{"formula": "α-cristobalite SiO2(101) with 4.9 single silanols per nm²", "case": "reaction O-H* + O-AlMe2* → (O)2AlMe* + CH4 (later ligand exchange; following O-H* + AlMe3 → O-AlMe2* + CH4; the grafted Al is bonded to one O and one OH of the surface), 1.63 nm² cell", "xc": "RPBE//r2SCAN+rVV10", "remark": "r2SCAN+rVV10 missed its lab check on barriers", "activation energy [eV]": 0.56, "transition-state energy relative to the adsorbed products [eV]": 1.52}
{"formula": "H-covered Ge(110)", "case": "reaction SiH3CH3(g) + H* → SiH2CH3* + H2(g) (exchange with a surface group; the two bonds swap partners) at a surface Ge atom, A = 1.36 nm² per surface cell", "xc": "HSE06-D3(BJ)//r2SCAN+rVV10", "remark": "not checked against measurements", "activation energy from the adsorbed state [eV]": 2.22, "TS energy vs. separated reactants [eV]": 1.94, "barrier for the back reaction of the adsorbed products [eV]": 2.39, "effective energy barrier including the desorption step (largest climb from any state to any later state) [eV]": 2.22}
{"formula": "Br/Si(100)-(2×1) with Br-Si-Si-Br dimers", "case": "etch step (*Si)2(*SiBr)SiBr + MeOH(g) → (*Si)2(*SiBr)Si(OCH3) + HBr(g) (MeOH replacing Br), simulation cell of 1.18 nm²", "xc": "r2SCAN+rVV10", "remark": "this method missed its lab check on barriers", "activation energy from the adsorbed state [eV]": 0.89, "ETS (relative to separated reactants) [eV]": 0.65, "transition-state energy relative to the adsorbed products [eV]": 0.79, "overall Ea (max. rise from any state to a later one, incl. desorption) [eV]": 0.89}
{"formula": "clean monoclinic HfO2 (-111) surface", "case": "reaction BCl3 → BCl2* + Cl* (dissociative adsorption), in-plane supercell area of 1.31 nm²", "xc": "HSE06-D3(BJ)//r2SCAN+rVV10", "remark": "r2SCAN+rVV10 missed its lab check on barriers", "activation energy from the adsorbed state [eV]": 0.22, "energy of the transition state with respect to the infinitely separated reactants [eV]": -2.88, "activation energy of the backward reaction [eV]": 0.11}
{"formula": "Si0.5Ge0.5(100)-(2×1), with one H on each dimer atom", "case": "etch step (*Si)2SiH2 → the surface without it + SiH2(g) (SiH2 leaving; once the site has reacted with 1 H2), at the Si that starts bonded to H at 1.49, H at 1.49, Si at 2.35 and Si at 2.35 Å, whose 2.35 Å bond breaks, 1.22 nm² cell", "xc": "HSE06-D3(BJ)//r2SCAN+rVV10", "remark": "r2SCAN+rVV10 missed its lab check on barriers; no saddle was found; one random arrangement of the alloy", "energy barrier [eV]": 5.02}
{"formula": "β-Si3N4(0001) slab capped with 6.0 NH2/nm² and 6.0 NH/nm²", "case": "etch step (*N)2(*NH)Zr(NH2) + HF(g) + H2O(g) → (*N)2(*NH)ZrF + H2O(g) + NH3(g) (HF replacing NH2, with H2O as the proton's relay; Zr in place of the reacting Si atom; the site also has a dative bond to *NH), simulation cell of 1.50 nm²", "xc": "HSE06-D3(BJ)//r2SCAN+rVV10", "remark": "r2SCAN+rVV10 missed its lab check on barriers; a barrierless path may exist; a higher saddle may lie on the way; the saddle covers only a later part of the step; the saddle may be that of another motion", "barrier height referenced to an intermediate [eV]": 0.28, "ETS (relative to separated reactants) [eV]": -2.10, "overall Ea (max. rise from any state to a later one, incl. desorption) [eV]": 1.03}